DFT results

formula, case, theory, remark, result
densified a-SiO2, "reaction Si-O + H2O → Si-OH + H-O of one molecule with one Si-O bond, at one 1.62 Å bond picked as typical, with the attacked Si bonded to 4 O, and the leaving O to 2 Si at an angle of 137° to the bond", r2SCAN+rVV10, "barely checked against measurements; the glass is a bond-switching model; other bonds change too; probably about 0.2 eV too low, to judge by coupled cluster on molecules; includes the molecule's move from another atom, where it may react more easily; the attacked bond doesn't fully break", activation barrier (from the molecule's lowest state beside the bond) 1.99 eV
dimer-reconstructed Si(100)-(2×1) surface with each dimer atom capped by one H, "etch step (*Si)SiF3 + H2O(g) → *SiH + SiF3(OH)(g) (H2O breaking the last Si-Si back bond; once the site has reacted with 2 HF), 1.18 nm² cell", ωB97M-V//r2SCAN+rVV10, r2SCAN+rVV10 missed its lab check on barriers, "activation barrier (from the adsorbed state) 1.63 eV; transition-state energy (relative to the separated reactants) 1.36 eV; reverse barrier (from the adsorbed products) 2.87 eV; overall barrier (largest rise from any state to a later one, desorption included) 1.63 eV"
Si0.5Ge0.5(100)-2×1 capped with one F per dimer atom, "etch step (*Si)2(*SiF)GeF → the surface without it + GeF2(g) (GeF2 leaving, with its neighbour's F), at a site where one Ge atom starts bonded to F at 1.74, Si at 2.40, Si at 2.41, Si at 2.46 Å, 1.22 nm² cell", RPBE//r2SCAN+rVV10, r2SCAN+rVV10 missed its lab check on barriers; for the first to leave a perfect terrace; one random arrangement of the alloy; the products lie above the transition state; the saddle covers only part of the step, activation barrier 1.83 eV